DFT results

kesterite-type Cu₂GeTe₄Zn, Nb-for-Ge substitution (NbGe), on 1 of 4 sublattice sites by PET-OMat-S (machine-learned potential) -> substitutional energy 0.4 eV